First-principles data

Ta3Li2N5(102) surface [#12] by DFT-r2SCAN → work function Φ 3.0 eV
Al8Fe3(10-1) surface [#15] by r2SCAN+rVV10 → work function Φ 3.5 eV
Zn7Ag6(10-14) surface [#166] by DFT-r2SCAN → work function Φ 4.3 eV
Hf5N4(10-17) surface [#166] by DFT-r2SCAN → work function Φ 2.7 eV
Hf2Y2N3(001) surface [#12] by DFT-r2SCAN → work function Φ 3.8 eV
GeTe [Cmcm], (110) surface by r2SCAN+D4 → work function Φ 4.2 eV; vs lab value: GeTe (R3m): work function 4.8 eV (2e+20 carriers per cm³, p-type, from Al-Al2O3-GeTe junction, tunnelling)
Al2Cu3Pd4(01-13) surface [#164] by DFT-r2SCAN → work function Φ 4.8 eV
Co5MoTi6(001) surface [#71] by DFT-r2SCAN → work function Φ 4.3 eV